Computed values

Task: estimate the DFT-PBEsol result for the Nb-Ni-Sn compound NbNi4Sn (No. 216).
Answer: total magnetic moment per atom 0.13 μB/atom

Task: estimate the DFT-PBEsol result for barium iron hafnium oxide (BaFe2HfO6) (No. 155).
Answer: total magnetic moment per atom 0.61 μB/atom

Task: estimate the DFT (LDA) result for iron magnesium tantalum oxide (FeMg2TaO6) (No. 225).
Answer: total magnetic moment per atom 0.10 μB/atom

Task: estimate the DFT-r2SCAN result for sodium chromium fluoride (NaCr4F13) (No. 82).
Answer: total magnetic moment per atom 0.00 μB/atom

Task: estimate the WC result for the W-Co compound W5Co (No. 65) (P = 7.5 GPa).
Answer: total magnetic moment per atom 0.26 μB/atom

Task: estimate the DFT-r2SCAN result for lithium nickel aluminum oxide (Li4Ni3AlO8) (No. 166).
Answer: total magnetic moment per atom 0.19 μB/atom

Task: estimate the DFT-PBEsol result for gamma′-Fe3NiN.
Answer: total magnetic moment per atom 1.52 μB/atom
In experiments on it, the saturation moment per atom is 1.44 μB.

Task: estimate the DFT (LDA) result for iron gallium telluride (FeGa2Te4) (No. 111) (under biaxial strain of +2% in the (001) plane).
Answer: total magnetic moment per atom 0.00 μB/atom

Task: estimate the LAK result for HfZr2VS8 (P3m1).
Answer: total magnetic moment per atom 0.08 μB/atom

Task: estimate the DFT-r2SCAN result for Mn6RuPtN2 (P4/mmm).
Answer: total magnetic moment per atom 1.89 μB/atom

Task: estimate the PBE+U result for BaSrCoF6 (Aea2).
Answer: total magnetic moment per atom 0.33 μB/atom

Task: estimate the DFT-PBEsol result for wolframite nickel tungstate (uniaxially strained by -3.6% along [001], zero transverse strain).
Answer: total magnetic moment per atom 0.33 μB/atom

Task: estimate the PBE+U result for Rb4CoGe2O7 (P-1).
Answer: total magnetic moment per atom 0.21 μB/atom

Q: What does BLYP give for CuCoOS (No. 8)?
A: The total magnetic moment per atom is 0.00 μB/atom.

Task: estimate the WC result for titanium vanadium oxide (TiVO4) (No. 119) (I-4m2 symmetry prior to optimization).
Answer: total magnetic moment per atom 0.17 μB/atom

Task: estimate the DFT-PBEsol result for the Fe-Cu-Sn compound Fe6CuSn4 (No. 166) (P = 20 GPa).
Answer: total magnetic moment per atom 1.02 μB/atom

Q: What does DFT (LDA) give for indium scandium manganese oxide (InScMn2O6) (No. 164) (ferromagnetic configuration)?
A: The total magnetic moment per atom is 0.73 μB/atom.

Task: estimate the DFT-PBE result for rubidium cobalt selenide (Rb2CoSe2) (No. 72) (lattice fixed to that of Cs2CoSe2).
Answer: total magnetic moment per atom 0.60 μB/atom

Q: What does DFT-r2SCAN give for Na2MnGeO5 (No. 129)?
A: The total magnetic moment per atom is 0.00 μB/atom.

Task: estimate the DFT-r2SCAN result for Ag3VO4 (C2/c).
Answer: total magnetic moment per atom 0.00 μB/atom

Task: estimate the PW91 result for the Cu-Co-Ni compound Cu2Co3Ni3 (No. 115).
Answer: total magnetic moment per atom 0.82 μB/atom

Task: estimate the DFT-PBE result for manganese tin arsenide (Mn3SnAs) (No. 166) (remark: not the ground state).
Answer: total magnetic moment per atom 0.00 μB/atom

Q: What does DFT (LDA) give for cesium thallium iron fluoride (Cs2TlFeF6) (No. 225)?
A: The total magnetic moment per atom is 0.50 μB/atom.

Q: What does DFT-PBEsol give for the Mn-Fe-Pd-Ni compound MnFePdNi5 (No. 123)?
A: The total magnetic moment per atom is 1.21 μB/atom.

Q: What does DFT-r2SCAN give for sodium vanadium sulfide (NaVS2) (No. 12)?
A: The total magnetic moment per atom is 0.00 μB/atom.

Q: What does PBE+U give for lithium silver vanadium oxide (LiAgV2O6) (No. 15)?
A: The total magnetic moment per atom is 0.00 μB/atom.

Task: estimate the HSE06+D3(BJ) result for Pr2O2Se (P-3m1).
Answer: total magnetic moment per atom 0.80 μB/atom

Task: estimate the DFT-PBE result for a 2D sheet of WVS2Se2.
Answer: total magnetic moment per atom 0.01 μB/atom

Task: estimate the DFT-PBE result for Ca2CoPd2As4 (I4/mmm).
Answer: total magnetic moment per atom 0.00 μB/atom

Q: What does PBE+U give for yttrium cobalt fluoride (YCoF6) (No. 132)?
A: The total magnetic moment per atom is 0.50 μB/atom.

Task: estimate the DFT-PBEsol result for the Mn-Fe-Pt-Ni compound MnFePtNi5 (No. 123) (under biaxial strain of -3% in the (100) plane).
Answer: total magnetic moment per atom 1.19 μB/atom

Task: estimate the DFT-PBE result for a 2D sheet of VSnS2Se2 (remark: doubtful).
Answer: total magnetic moment per atom 0.13 μB/atom